{"formula": "N3Nb4", "sg": "I4/mmm, No. 139", "case": "In impurity, Δμ_i ≤ 0 and vacancy E_f ≥ 0 as the only bounds on the rich limits, no limits from other compounds", "xc": "r²SCAN", "remark": "this method missed its lab check; this route is in doubt", "Nb-rich equilibrium activation enthalpy of diffusion via V_Nb, with its most stable site as the zero of energy [eV]": 4.92, "equilibrium activation energy for diffusion by the Nb vacancy mechanism, relative to its most stable site (N-rich limit) [eV]": 3.29}